Relaxed structures from a DFT study of an N dangling bond (backed by two Si and one Ga) near the interface of Si3N4 on the polar faces of Al0.25Ga0.75N

They can include metastable forms and reference structures, such as a clean host or a free molecule. Learned potentials proposed many of the starting structures, and made any amorphous part.

A reaction's end (Al20Ga55H21N146Si50), relaxed in HSE06:
292
Lattice="11.4786 0 0 -0.4415 11.4701 0 -0.3003 -0.2072 23.7841" pbc="T T T"
H 7.295 10.318 0.021
N 10.199 1.203 0.474
N 0.04 6.633 0.534
N 9.175 4.411 0.678
N 6.992 1.982 0.802
N 3.832 2.716 0.832
N 0.752 3.524 0.836
N 6.09 5.028 0.765
N 2.124 8.902 0.847
N 10.563 9.683 0.829
N 4.306 11.077 0.771
N 8.306 7.374 0.92
N 5.245 8.043 0.916
N 1.637 0.418 0.958
N 3.101 5.808 0.963
N 7.472 10.422 1.008
Ga 8.744 2.5 1.244
Ga 10.141 7.86 1.335
Al 9.252 10.972 1.32
Ga 6.539 0.276 1.423
Ga 3.364 0.895 1.436
Al 0.406 1.681 1.357
Ga 5.688 3.193 1.397
Ga 10.953 4.874 1.394
Ga 7.834 5.575 1.442
Ga 1.788 7.052 1.375
Al 0.839 10.191 1.425
Ga 2.58 4.096 1.458
Al 4.764 6.27 1.455
Ga 6.989 8.633 1.546
Ga 3.901 9.331 1.496
N 9.228 10.939 3.237
N 0.358 1.758 3.273
N 8.793 2.517 3.253
N 10.965 4.848 3.308
N 10.103 7.842 3.295
N 0.862 10.077 3.332
N 6.528 0.206 3.371
N 3.495 0.956 3.383
N 5.662 3.323 3.357
N 2.576 4.055 3.405
N 7.827 5.548 3.366
N 4.827 6.33 3.375
N 1.733 7.114 3.372
N 3.898 9.322 3.421
N 6.949 8.614 3.453
Ga 1.688 0.448 3.917
Ga 10.099 1.244 3.942
Ga 6.999 2.014 3.927
Al 3.042 5.83 3.92
Ga 10.547 9.648 3.932
Ga 3.904 2.756 3.989
Ga 0.803 3.522 3.965
Ga 9.204 4.288 3.951
Al 6.089 5.056 3.975
Ga -0.033 6.609 3.993
Ga 8.331 7.342 3.979
Al 5.216 8.079 4.016
Al 2.14 8.855 3.998
Ga 7.454 10.436 3.971
Ga 4.345 11.144 4.036
N 3 5.843 5.848
N 1.695 0.461 5.891
N 10.098 1.227 5.895
N 6.989 1.958 5.901
N 3.896 2.75 5.93
N 0.775 3.544 5.92
N 9.253 4.3 5.901
N 6.108 5.043 5.86
N -0.031 6.559 5.943
N 8.336 7.36 5.915
N 5.193 8.129 5.895
N 2.165 8.852 5.9
N 10.536 9.651 5.883
N 7.424 10.455 5.922
N 4.369 11.129 5.986
Al 6.549 0.213 6.532
Ga 8.762 2.498 6.513
Ga 5.669 3.258 6.533
Ga 2.57 4.051 6.521
Al 10.983 4.801 6.524
Ga 7.874 5.557 6.498
Ga 4.774 6.32 6.515
Al 1.723 7.093 6.491
Ga 10.114 7.873 6.535
Ga 6.977 8.644 6.506
Al 3.896 9.364 6.524
Ga 0.832 10.146 6.548
Ga 9.212 10.916 6.544
Ga 3.454 0.964 6.564
Ga 0.386 1.738 6.557
N 6.538 0.215 8.437
N 10.992 4.789 8.42
N 7.828 5.552 8.434
N 1.727 7.094 8.382
N 6.946 8.625 8.45
N 3.923 9.328 8.414
N 3.424 1 8.526
N 0.418 1.699 8.528
N 8.758 2.501 8.455
N 5.632 3.283 8.491
N 2.612 4.007 8.482
N 4.827 6.314 8.475
N 10.106 7.909 8.476
N 0.847 10.19 8.521
N 9.212 10.913 8.496
Ga 9.199 4.309 9.029
Ga -0.038 6.601 9.026
Ga 8.314 7.358 9.017
Al 5.223 8.088 9.03
Ga 10.088 1.234 9.109
Ga 6.981 1.998 9.092
Al 3.898 2.757 9.103
Ga 0.844 3.515 9.131
Al 6.107 5.032 9.052
Ga 3.022 5.814 9.091
Ga 2.155 8.856 9.11
Ga 7.427 10.407 9.086
Ga 4.311 11.132 9.065
Al 1.718 0.452 9.167
Ga 10.56 9.692 9.191
N 6.128 4.999 10.946
N 8.342 7.379 10.925
N 5.211 8.083 10.918
N 3.902 2.764 11.003
N 9.195 4.312 10.953
N 2.964 5.841 11.038
N -0.018 6.64 10.95
N 7.43 10.409 11.05
N 4.266 11.045 11.005
N 1.687 0.45 11.09
N 10.068 1.294 11.052
N 7.038 1.979 11.063
N 0.82 3.496 11.128
N 2.177 8.805 11.078
N 10.557 9.753 11.211
Ga 10.968 4.864 11.527
Ga 6.465 0.166 11.594
Al 0.354 1.707 11.646
Al 8.786 2.577 11.578
Ga 5.669 3.227 11.629
Ga 7.861 5.618 11.582
Ga 4.782 6.269 11.559
Ga 10.097 7.898 11.604
Ga 6.982 8.593 11.566
Al 3.926 9.262 11.602
Ga 3.476 0.965 11.704
Al 1.668 7.071 11.677
Ga 2.604 4.057 11.783
Ga 9.131 11.026 11.755
Ga 0.942 10.116 11.866
H 0.238 1.508 13.225
H 3.711 1.121 13.288
N 6.096 0.023 13.427
N 8.943 2.944 13.384
N 10.796 5.197 13.454
N 8.076 5.765 13.497
N 5.008 6.101 13.456
N 1.387 7.156 13.549
N 9.985 7.81 13.496
N 6.975 8.273 13.453
N 4.053 8.685 13.555
N 5.571 3.138 13.734
N 2.948 4.278 13.66
N 9.02 0.004 13.809
N 1.57 9.832 13.816
H 6.54 3.392 13.948
H -0.019 4.533 13.878
Si 9.152 4.564 13.93
H 4.259 9.618 13.945
Si 8.39 7.407 14.008
Si 5.484 7.611 14.043
Si -0.22 6.838 14.115
Si 4.548 4.651 14.217
H 0.451 2.65 14.307
Si 2.378 8.346 14.315
H 9.317 10.982 14.361
Si 5.61 1.353 14.456
Si 6.955 11.195 14.491
Si 8.842 1.726 14.569
N 0.555 3.39 15.011
Si 2.173 3.907 15.126
Si 0.897 10.605 15.112
N 7.263 1.39 15.152
N 1.528 0.807 15.382
N 10.673 10.655 15.533
N 9.205 4.317 15.597
N 3.369 2.746 15.709
N 8.458 7.854 15.715
N 4.66 0.478 15.771
N 10.102 1.84 15.767
N 5.684 7.657 15.754
N 6.585 10.182 15.79
N 4.697 4.839 15.949
N -0.392 6.789 15.868
Si 10.617 3.46 16.026
N 2.804 8.049 16.007
Si -0.096 0.811 16.137
Si 3.025 1.185 16.145
H 9.041 5.107 16.204
N 1.942 5.256 16.255
Si 7.03 8.592 16.291
Si 9.801 7.584 16.749
Si 4.368 7.934 16.747
N 1.281 10.024 16.75
Si 4.53 3.349 16.844
Si 5.267 10.871 16.778
H 6.41 2.061 16.928
Si 0.486 5.753 17.007
Si 3.435 5.399 17.057
Si -0.369 10.202 17.151
Si 2.506 9.165 17.447
N 4.238 9.581 17.377
N 11.065 4.217 17.469
N 5.685 2.365 17.582
H 6.808 6.055 17.699
N 2.589 1.363 17.79
N 10.295 8.917 17.789
N -0.147 0.317 17.861
N 9.399 6.434 17.945
N 6.84 0.126 18.034
N 4.048 6.708 17.952
N 7.077 8.774 18.006
N 3.493 4.012 18.062
H 2.028 0.628 18.191
N 0.6 6.75 18.44
H 8.742 2.148 18.53
Si 7.929 5.998 18.652
Si 7.364 10.366 18.731
Si 2.672 2.736 18.798
Si 10.06 3.895 18.907
Si 5.901 1.286 19.011
N 9.649 2.214 18.979
N 8.354 4.435 19.202
Si 10.566 6.518 19.229
N 2.107 8.849 19.184
Si 10.363 0.689 19.276
N 8.973 10.677 19.354
Si 10.105 9.302 19.488
Si 6.498 8.13 19.569
Si 4.27 6.284 19.672
N 4.978 -0.059 19.812
N 1.3 3.036 19.827
Si 1.6 7.27 19.787
N 10.931 4.983 19.933
N 3.814 2.299 19.981
N 5.421 4.912 20.03
N 2.56 5.866 20.127
N 7.495 6.866 20.102
N 4.892 7.931 20.12
N 6.395 2.49 20.226
N 9.894 7.779 20.171
N 6.637 9.758 20.171
Si 7.103 4.06 20.296
N 2.137 0.324 20.36
N -0.028 9.894 20.437
Si 1.717 10.067 20.423
Si 1.124 4.663 20.469
Si 4.893 3.372 20.614
Si 3.77 0.737 20.655
Si 4.782 9.746 20.652
Si 1.127 1.604 20.907
N 10.988 0.939 20.999
H -0.386 10.706 20.954
Si 8.689 7.378 21.32
H 0.147 8.225 21.349
N 0.693 7.366 21.4
N 3.139 9.893 21.518
Si 7.26 10.094 21.768
N 8.373 0.278 22.021
N 7.345 4.327 22.035
N 0.771 4.831 22.183
N 9.543 6.032 22.214
N 8.197 8.745 22.177
H 7.568 0.827 22.337
N 4.065 0.943 22.333
N 4.507 3.646 22.269
N 5.53 10.152 22.254
Si 9.811 1.256 22.378
N 1.666 2.3 22.396
N 10.107 3.036 22.384
H 5.458 6.14 22.395
Si -0.17 6.241 22.493
Si 8.956 4.407 22.689
Si 5.761 4.752 22.794
Si 4.051 10.831 22.805
Si 3.42 2.414 22.895
Si 0.367 3.351 22.896
H 1.892 8.684 23.611
H 10.216 9.459 23.591
H 7.953 7.331 23.695
H 4.975 7.887 23.681

A reaction's end (Al20Ga55H21N146Si50), relaxed in HSE06:
292
Lattice="11.4786 0 0 -0.4415 11.4701 0 -0.3003 -0.2072 23.7841" pbc="T T T"
H 7.289 10.315 0.022
N 10.199 1.204 0.473
N 0.041 6.633 0.535
N 9.176 4.411 0.679
N 6.992 1.981 0.802
N 3.833 2.716 0.832
N 0.753 3.524 0.835
N 6.09 5.028 0.767
N 2.123 8.901 0.847
N 10.563 9.682 0.83
N 4.306 11.077 0.771
N 8.306 7.373 0.921
N 5.244 8.043 0.917
N 1.636 0.417 0.958
N 3.1 5.808 0.964
N 7.471 10.421 1.008
Ga 8.744 2.5 1.244
Ga 10.141 7.859 1.336
Al 9.251 10.971 1.319
Ga 6.538 0.275 1.424
Ga 3.363 0.894 1.434
Al 0.406 1.68 1.356
Ga 5.688 3.192 1.398
Ga 10.954 4.873 1.396
Ga 7.834 5.574 1.444
Ga 1.788 7.052 1.376
Al 0.838 10.19 1.425
Ga 2.58 4.096 1.458
Al 4.764 6.269 1.456
Ga 6.988 8.631 1.547
Ga 3.901 9.33 1.496
N 9.226 10.937 3.238
N 0.356 1.756 3.274
N 8.791 2.515 3.255
N 10.962 4.845 3.31
N 10.1 7.839 3.297
N 0.859 10.074 3.332
N 6.525 0.203 3.373
N 3.492 0.953 3.381
N 5.66 3.32 3.357
N 2.573 4.053 3.405
N 7.825 5.545 3.368
N 4.825 6.327 3.376
N 1.731 7.111 3.373
N 3.896 9.319 3.421
N 6.947 8.611 3.455
Ga 1.685 0.446 3.916
Ga 10.096 1.241 3.943
Ga 6.996 2.011 3.929
Al 3.04 5.827 3.921
Ga 10.544 9.646 3.933
Ga 3.901 2.752 3.987
Ga 0.802 3.52 3.966
Ga 9.201 4.285 3.954
Al 6.087 5.054 3.976
Ga -0.035 6.606 3.995
Ga 8.329 7.339 3.982
Al 5.214 8.076 4.016
Al 2.137 8.851 3.998
Ga 7.451 10.433 3.971
Ga 4.342 11.141 4.035
N 2.997 5.838 5.849
N 1.69 0.457 5.891
N 10.092 1.224 5.898
N 6.985 1.954 5.902
N 3.89 2.744 5.928
N 0.771 3.541 5.922
N 9.248 4.296 5.906
N 6.105 5.038 5.86
N -0.035 6.554 5.946
N 8.331 7.354 5.919
N 5.19 8.123 5.896
N 2.161 8.846 5.899
N 10.53 9.646 5.885
N 7.419 10.45 5.924
N 4.364 11.124 5.985
Al 6.542 0.208 6.532
Ga 8.756 2.495 6.517
Ga 5.662 3.254 6.532
Ga 2.568 4.046 6.523
Al 10.979 4.797 6.527
Ga 7.868 5.552 6.504
Ga 4.771 6.313 6.519
Al 1.72 7.087 6.492
Ga 10.109 7.868 6.536
Ga 6.971 8.639 6.508
Al 3.892 9.359 6.525
Ga 0.828 10.141 6.545
Ga 9.207 10.912 6.545
Ga 3.449 0.959 6.565
Ga 0.381 1.734 6.555
N 6.529 0.208 8.435
N 10.986 4.783 8.426
N 7.82 5.544 8.442
N 1.724 7.085 8.383
N 3.918 9.318 8.414
N 3.415 0.99 8.524
N 0.409 1.696 8.527
N 8.749 2.497 8.465
N 5.621 3.276 8.484
N 2.609 3.999 8.481
N 4.825 6.304 8.477
N 10.1 7.902 8.479
N 6.941 8.62 8.453
N 0.84 10.18 8.517
N 9.206 10.91 8.501
Ga 9.193 4.307 9.032
Ga -0.04 6.597 9.025
Ga 8.306 7.352 9.02
Al 5.217 8.077 9.033
Ga 10.083 1.231 9.105
Ga 6.959 1.995 9.089
Al 3.893 2.747 9.113
Ga 0.846 3.51 9.13
Al 6.097 5.016 9.066
Ga 3.022 5.804 9.096
Ga 2.15 8.848 9.108
Ga 7.418 10.404 9.087
Ga 4.302 11.123 9.069
Al 1.708 0.443 9.162
Ga 10.555 9.686 9.188
N 8.335 7.371 10.93
N 5.207 8.069 10.92
N 3.893 2.744 11.001
N 9.19 4.302 10.971
N 6.122 4.971 10.955
N 2.964 5.831 11.039
N -0.023 6.633 10.952
N 4.256 11.032 11.006
N 1.653 0.435 11.075
N 10.056 1.297 11.066
N 7.022 1.973 11.051
N 0.821 3.492 11.127
N 2.17 8.795 11.076
N 7.422 10.406 11.052
N 10.547 9.744 11.209
Al 8.754 2.562 11.508
Ga 10.974 4.857 11.514
Ga 6.449 0.165 11.592
Al 0.354 1.706 11.636
Ga 7.838 5.616 11.584
Ga 4.783 6.249 11.575
Ga 10.092 7.89 11.6
Ga 6.971 8.589 11.565
Al 3.92 9.25 11.601
Ga 3.447 0.951 11.715
Ga 5.647 3.2 11.717
Al 1.671 7.058 11.675
Ga 9.124 11.014 11.746
Ga 2.62 4.042 11.799
Ga 0.937 10.106 11.863
H 0.167 1.568 13.221
H 3.517 1.021 13.279
N 6.117 0.103 13.427
N 8.703 2.972 13.423
H 7.666 3.107 13.541
N 10.791 5.175 13.451
N 8.075 5.799 13.502
N 5.042 6.071 13.461
N 1.387 7.142 13.549
N 9.993 7.813 13.495
N 6.971 8.292 13.456
N 4.053 8.668 13.553
N 5.564 3.09 13.715
N 2.975 4.301 13.66
N 9.025 0 13.827
N 1.565 9.813 13.813
H -0.012 4.525 13.888
Si 9.16 4.648 13.969
Si 8.391 7.442 14.01
Si 5.487 7.585 14.043
H 4.257 9.597 13.954
Si -0.214 6.847 14.118
Si 4.637 4.562 14.204
H 0.498 2.664 14.324
Si 2.381 8.335 14.316
Si 5.677 1.471 14.448
H 9.324 10.963 14.368
Si 6.936 11.193 14.495
Si 8.857 1.66 14.642
N 0.588 3.419 15.011
Si 2.212 3.942 15.119
Si 0.915 10.604 15.109
N 7.302 1.369 15.218
N 1.555 0.808 15.37
N 10.688 10.669 15.525
N 9.232 4.323 15.611
N 10.161 1.865 15.727
N 3.37 2.77 15.727
N 8.464 7.871 15.715
N 4.69 0.517 15.764
N 5.688 7.654 15.755
N 6.574 10.178 15.787
N -0.386 6.792 15.867
Si 10.663 3.482 16.032
N 4.73 4.833 15.951
N 2.807 8.057 16.008
Si -0.05 0.818 16.131
Si 3.056 1.2 16.133
H 9.065 5.094 16.244
N 1.967 5.281 16.258
Si 7.026 8.595 16.293
Si 9.805 7.59 16.75
Si 4.374 7.945 16.746
N 1.283 10.028 16.75
Si 5.264 10.894 16.767
H 6.427 2.069 16.945
Si 4.55 3.356 16.852
Si 3.469 5.404 17.048
Si 0.515 5.772 17.01
Si -0.367 10.209 17.146
Si 2.512 9.173 17.446
N 4.24 9.595 17.369
N -0.389 4.231 17.476
N 5.702 2.375 17.598
H 6.816 6.054 17.698
N -0.144 0.33 17.85
N 2.604 1.37 17.781
N 10.296 8.926 17.785
N 9.405 6.436 17.942
N 6.845 0.129 18.035
N 4.065 6.717 17.952
N 7.081 8.776 18.007
N 3.51 4.026 18.071
H 2.077 0.621 18.2
N 0.607 6.767 18.441
H 8.714 2.169 18.609
Si 7.934 6.002 18.655
Si 7.366 10.37 18.73
Si 2.685 2.744 18.791
Si 10.072 3.905 18.909
Si 5.909 1.289 19.015
N 9.662 2.225 18.964
N 8.364 4.441 19.208
Si 10.573 6.526 19.227
N 2.116 8.857 19.186
Si 10.368 0.697 19.269
N 8.979 10.686 19.347
Si 10.109 9.31 19.486
Si 6.502 8.134 19.569
Si 4.276 6.289 19.669
N 4.985 -0.056 19.816
N 1.31 3.043 19.824
Si 1.607 7.279 19.791
N 10.941 4.994 19.934
N 3.821 2.303 19.98
N 5.429 4.917 20.035
N 2.566 5.875 20.129
N 7.5 6.871 20.103
N 4.897 7.936 20.123
N 6.405 2.494 20.234
N 9.897 7.786 20.167
N 6.645 9.762 20.172
Si 7.107 4.067 20.3
N 2.143 0.329 20.356
N -0.023 9.902 20.432
Si 1.723 10.073 20.422
Si 1.135 4.67 20.469
Si 4.899 3.376 20.615
Si 3.776 0.741 20.655
Si 4.787 9.749 20.653
Si 1.133 1.611 20.902
H -0.38 10.715 20.947
N 10.993 0.945 20.994
Si 8.695 7.383 21.32
N 0.697 7.373 21.402
H 0.149 8.231 21.353
N 3.143 9.897 21.519
Si 7.265 10.098 21.769
N 8.378 0.283 22.017
N 7.349 4.334 22.039
N 0.777 4.835 22.183
N 9.547 6.036 22.213
N 8.204 8.75 22.178
H 7.572 0.833 22.328
N 4.069 0.946 22.334
N 4.509 3.649 22.27
N 5.535 10.156 22.256
Si 9.815 1.26 22.375
N 1.669 2.303 22.394
N 10.11 3.04 22.382
H 5.462 6.145 22.399
Si -0.166 6.244 22.494
Si 8.959 4.412 22.691
Si 5.763 4.755 22.796
Si 4.054 10.833 22.805
Si 3.423 2.417 22.895
Si 0.37 3.354 22.895
H 1.891 8.682 23.612
H 10.213 9.457 23.592
H 7.953 7.327 23.696
H 4.975 7.886 23.682
